Simulation summary

DFT (PBEsol) gives cubic NiCu2 (space group Fm-3m) (remark: doubtful: differences from other cells or methods may come from unequal k-meshes, smearings or other settings; without LO-TO splitting) a highest optical phonon frequency at Γ of 274 cm^-1.

PET-MAD-S 1.6 (machine-learned potential) gives rhombohedral HfNbCSi (space group R3m) (remark: without LO-TO splitting) a highest optical phonon frequency at Γ of 614 cm^-1.